First-principles data

cubic ZrMgF6 / the Bethe-Salpeter equation (on r2SCAN's bands) / binding energy of the lowest singlet exciton by the Bethe-Salpeter equation 3.702 eV / separation of the lowest singlet from the first that isn't dark 828 meV / height of the lowest singlet exciton above the lowest triplet 317.1 meV
LiAlO2 [P63mc] / the Bethe-Salpeter equation (on r2SCAN's bands) / binding energy of the lowest singlet exciton by the Bethe-Salpeter equation 0.754 eV / height of the first bright exciton above the lowest singlet 0.000 meV / total oscillator strength of the first bright exciton 10.48 per nm³ / best-polarised oscillator strength of the first bright exciton 15.7 per nm³ / height of the lowest singlet exciton above the lowest triplet 180.2 meV
Li3N [P6/mmm], gap: HSE06 / the Bethe-Salpeter equation (on r2SCAN's bands) / binding energy of the lowest singlet exciton by the Bethe-Salpeter equation 0.175 eV / height of the first bright exciton above the lowest singlet 0.000 meV / total oscillator strength of the first bright exciton 0.63 per nm³ / best-polarised oscillator strength of the first bright exciton 0.9 per nm³
SnHfBa2O6 [Fm-3m, No. 225] / the Bethe-Salpeter equation (on r2SCAN's bands) / binding energy of the lowest singlet exciton by the Bethe-Salpeter equation 0.355 eV / separation of the lowest singlet from the first that isn't dark 355 meV / height of the lowest singlet exciton above the lowest triplet 156.7 meV